formula, symmetry, method, B_0 [GPa]
Cd3S2Te, P3m1, DFT-r2SCAN, 52
In2GaAl3P6, Cm, MACE-MPA-0 (machine-learned potential), 85
Na4Au2SbAs, Amm2, PET-MAD-S 1.6 (machine-learned potential), 26
ZrSnPt2S8, C2/m, GFN1-xTB (tight binding), 33